InGeP in P6_3mc by r²SCAN → density of states within about 0.2 eV of the Fermi level 0.380 states/eV per atom
Mg2CdSnSe4 in Fmmm by PBEsol → density of states within about 0.4 eV of the Fermi level 0.097 states/eV per atom, energy relative to the Pmm2 order -0.051 meV/atom
Zr2Si in I4/mcm by r²SCAN+D3(BJ) → density of states within about 0.2 eV of the Fermi level 0.438 states/eV per atom
SrAu2GeS2Se2 in P1 by HSE12s (remark: doubtful: it includes the strain energy of another functional's geometry) → energy relative to the C2 order -14.53 meV/atom
C3H9ClPb in P2_1/m, at 4 GPa by HSE06+BSE → refractive index at 589 nm with excitons 2.026
FePt2Ni in P4/mmm, -1.5% biaxial strain in the (001) plane by PBEsol → density of states within about 0.2 eV of the Fermi level 0.925 states/eV per atom, mean Fermi velocity 3.155 10⁵ m/s, spin polarisation near the Fermi level -54.43 %, largest spin moment on one atom 3.135 μB, energy relative to the unstrained cell 6.923 meV/atom, mean in-plane stress, positive in tension -5.576 GPa
PtAgF6 in R-3, +2% uniaxial strain along [1-100] by PBEsol → volume 13.8 Å³/atom
Hf2ZrTiO8 in P-42m by PBEsol → lattice constant a 5.024 Å, lattice constant c 5.036 Å, density 8.152 g/cm³, mean distance to the nearest neighbour 1.989 Å, shortest distance from Zr to its first shell of neighbours 2.098 Å, longest distance from Zr to its first shell of neighbours 2.306 Å